Q: What does PBEsol give for BiSbTe4Tl2 (P-1)?
A: The lattice constant a is 4.456 Å, the lattice constant b is 7.723 Å and the lattice constant c is 8.127 Å.